Simulation summary

Task: estimate the r2SCAN result for the zinc gallium arsenide ZnGaAs3 [Pnn2].
Answer: shear modulus 37 GPa and Young's modulus 93 GPa

Q: What does r2SCAN give for intermetallic Tb4ZrAl15 [R-3m]?
A: The shear modulus is 67 GPa and the Young's modulus is 159 GPa.

Q: What does r²SCAN+rVV10 give for TlGeTe2 [P21/c]?
A: The shear modulus is 10 GPa and the Young's modulus is 26 GPa.

Task: estimate the r2SCAN result for ScBeSi [P63/mmc].
Answer: shear modulus 90 GPa and Young's modulus 209 GPa

Task: estimate the r2SCAN result for ZrO [Pm-3m].
Answer: shear modulus 22 GPa and Young's modulus 63 GPa

Task: estimate the r2SCAN result for intermetallic Sm2Au9Al3 [C2/c].
Answer: shear modulus 33 GPa and Young's modulus 91 GPa

Q: What does r²SCAN+rVV10 give for the sodium lutetium indium telluride Na2LuIn3Te6 [P-3m1]?
A: The shear modulus is 22 GPa and the Young's modulus is 56 GPa.

Task: estimate the r2SCAN result for AgScTe2 [R-3m].
Answer: shear modulus 17 GPa and Young's modulus 46 GPa

Q: What does r2SCAN give for the mercury gallium oxide HgGa2O4 [Pnma]?
A: The shear modulus is 59 GPa and the Young's modulus is 151 GPa.

Task: estimate the r²SCAN+rVV10 result for thallium arsenic selenide [P213].
Answer: shear modulus 9 GPa and Young's modulus 24 GPa

Task: estimate the r²SCAN+U result for the copper palladium oxide CuPdO2 [I4122].
Answer: shear modulus 41 GPa and Young's modulus 114 GPa

Task: estimate the r²SCAN+rVV10 result for intermetallic Sr9Mg4AgBi9 [Pmc21].
Answer: shear modulus 22 GPa and Young's modulus 54 GPa

Task: estimate the r2SCAN result for tolbachite (cupric chloride).
Answer: shear modulus 9 GPa and Young's modulus 21 GPa

Q: What does r2SCAN give for intermetallic CsZn2Bi2 [I4/mmm]?
A: The shear modulus is 13 GPa and the Young's modulus is 33 GPa.

Task: estimate the r2SCAN result for Li2SnSe2Cl2 [R-3m].
Answer: shear modulus 11 GPa and Young's modulus 27 GPa

Q: What does r2SCAN give for L12 PdCu3 [Pm-3m]?
A: The shear modulus is 52 GPa and the Young's modulus is 142 GPa.

Q: What does r²SCAN+U give for the cesium cobalt oxide CsCoO2 [I-42d]?
A: The shear modulus is 22 GPa and the Young's modulus is 60 GPa.

Q: What does r²SCAN+rVV10 give for the cesium thallium tin sulfide CsTl3Sn4S6 [P-1]?
A: The shear modulus is 8 GPa and the Young's modulus is 21 GPa.

Task: estimate the r²SCAN+U result for thallium(I) molybdate [C2].
Answer: shear modulus 10 GPa and Young's modulus 27 GPa

Task: estimate the r2SCAN result for the scandium hafnium phosphide Sc4HfP5 [P63/mmc].
Answer: shear modulus 73 GPa and Young's modulus 179 GPa

Q: What does r²SCAN+U give for TlCuO [Pnma]?
A: The shear modulus is 9 GPa and the Young's modulus is 23 GPa.

Q: What does r2SCAN give for lanthanum dodecaboride [Fm-3m]?
A: The shear modulus is 108 GPa and the Young's modulus is 264 GPa.

Task: estimate the r2SCAN result for the iron gallium nitride Fe2Ga3N5 [Cmc21].
Answer: shear modulus 86 GPa and Young's modulus 225 GPa

Q: What does r²SCAN+rVV10 give for α-arsenic(III) selenide?
A: The shear modulus is 14 GPa and the Young's modulus is 33 GPa.
Measurements on As2Se3 (amorphous) find a shear modulus of 7.1 GPa (ultrasonic sound velocity) and a Young's modulus of 17.39 GPa.